According to GGA-PBE, the point defect Mn_Cu in Ru-Cu-Al compound RuCu₂Al₆ [P3̄m1] (1 in 8) has a density of states within about 0.4 eV of the Fermi level of 0.422 states/eV per atom, a spin polarisation near the Fermi level of -0.99 %, a net spin moment of the cell of 2.49 μB and a largest spin moment on one atom of 2.591 μB.
According to GGA-PBE, TaVN2 [P-6] has a density of states within about 0.4 eV of the Fermi level of 0.235 states/eV per atom.